Computed values

r²SCAN+rVV10 gives NH₂ adsorbate on a hydroxylated monoclinic ZrO₂(1̄11) surface with a bridging OH coverage of 4.5 per nm² (0.75 intact molecules per nm²) a shortest N(adsorbate)-Zr(surface) bond length of 2.35 Å, a length of the shortest N-H···O H-bond, measured from the adsorbate H atom to the acceptor of 2.13 Å and a largest N-H bond length change, adsorbed minus free molecule of -0.007 Å.